First-principles data

Task: estimate the r²SCAN result for Na₂PaS₆U (No. 14).
Answer: me* (DOS) 8.5 m0, effective density of states at the conduction band edge at 300 K 6.2e+20 cm^-3, splitting between the lowest CB and the next like-spin CB 0.00 eV, hole density-of-states effective mass 26 m0, Nv at 300 K 3.4e+21 cm^-3 and ΔE to next VB (same spin) 0.00 eV

Q: What does r²SCAN give for AgCa₃O₄ (No. 65)?
A: The me* (DOS) is 3.4 m0, the effective density of states at the conduction band edge at 300 K is 1.6e+20 cm^-3, the splitting between the lowest CB and the next like-spin CB is 3.43 eV, the effective mass of a hole (m*h) is 2.9 m0, the hole density-of-states effective mass is 9.1 m0 and the Nv at 300 K is 6.9e+20 cm^-3.

Q: What does r2SCAN+U give for MgFeGe2O6 (C2/c)?
A: The me* (DOS) is 0.38 m0, the effective density of states at the conduction band edge at 300 K is 5.8e+18 cm^-3, the splitting between the lowest CB and the next like-spin CB is 1.53 eV, the effective mass of a hole (m*h) is 12 m0, the hole density-of-states effective mass is 11 m0 and the Nv at 300 K is 9.3e+20 cm^-3.

Task: estimate the r2SCAN+rVV10 result for Cl₅FrSn₂ (No. 140).
Answer: me* (DOS) 1.5 m0, effective density of states at the conduction band edge at 300 K 4.5e+19 cm^-3, E_CB2 − E_CB1 0.29 eV, effective mass of a hole (m*h) 3.3 m0, hole density-of-states effective mass 6.8 m0 and Nv at 300 K 4.5e+20 cm^-3

Q: What does r2SCAN+U give for FeLi₄Mn₃O₈ (No. 166)?
A: The me* (DOS) is 6.8 m0, the effective density of states at the conduction band edge at 300 K is 4.4e+20 cm^-3, the splitting between the lowest CB and the next like-spin CB is 0.12 eV, the energy offset to the CBM of the other spin channel is 1.49 eV, the effective mass of a hole (m*h) is 1.8 m0 and the hole density-of-states effective mass is 1.1 m0.

Task: estimate the r²SCAN result for BO₃Rh (No. 167).
Answer: me* (DOS) 4.3 m0, effective density of states at the conduction band edge at 300 K 2.2e+20 cm^-3, E_CB2 − E_CB1 0.61 eV, effective mass of a hole (m*h) 3.2 m0, hole density-of-states effective mass 11 m0 and Nv at 300 K 9.6e+20 cm^-3

Task: estimate the r2SCAN+rVV10 result for C₄H₂₂Cl₃NdO₁₀ (No. 2).
Answer: me* (DOS) 0.67 m0, effective density of states at the conduction band edge at 300 K 1.4e+19 cm^-3, E_CB2 − E_CB1 0.91 eV, effective mass of a hole (m*h) 8.5 m0, hole density-of-states effective mass 7.6 m0 and Nv at 300 K 5.2e+20 cm^-3

Q: What does r2SCAN+rVV10 give for AlPS₄ (aluminum thiophosphate) (No. 16)?
A: The me* (DOS) is 3.6 m0, the effective density of states at the conduction band edge at 300 K is 1.7e+20 cm^-3, the E_CB2 − E_CB1 is 0.05 eV, the effective mass of a hole (m*h) is 1.9 m0, the hole density-of-states effective mass is 1.9 m0 and the Nv at 300 K is 6.4e+19 cm^-3.

Task: estimate the r²SCAN result for Gd₄GeO₈ (No. 62).
Answer: me* (DOS) 0.57 m0, effective density of states at the conduction band edge at 300 K 1.1e+19 cm^-3, splitting between the lowest CB and the next like-spin CB 0.14 eV, effective mass of a hole (m*h) 2.5 m0, hole density-of-states effective mass 7.1 m0 and Nv at 300 K 4.8e+20 cm^-3

Q: What does r2SCAN+rVV10 give for Tl2PbBr4 (Pbam)?
A: The me* (DOS) is 1.2 m0, the effective density of states at the conduction band edge at 300 K is 3.1e+19 cm^-3, the E_CB2 − E_CB1 is 0.00 eV, the effective mass of a hole (m*h) is 0.83 m0, the hole density-of-states effective mass is 0.99 m0 and the Nv at 300 K is 2.5e+19 cm^-3.

Q: What does r2SCAN+rVV10 give for Cu₂C₄N₂H₄SI₂ (No. 2)?
A: The me* (DOS) is 4.0 m0, the effective density of states at the conduction band edge at 300 K is 2e+20 cm^-3, the E_CB2 − E_CB1 is 0.39 eV, the effective mass of a hole (m*h) is 3.1 m0, the hole density-of-states effective mass is 5.0 m0 and the Nv at 300 K is 2.8e+20 cm^-3.

Q: What does r2SCAN+rVV10 give for GaSe₂ (No. 1)?
A: The me* (DOS) is 0.94 m0, the effective density of states at the conduction band edge at 300 K is 2.3e+19 cm^-3, the E_CB2 − E_CB1 is 0.68 eV, the effective mass of a hole (m*h) is 1.4 m0, the hole density-of-states effective mass is 1.8 m0 and the Nv at 300 K is 6.3e+19 cm^-3.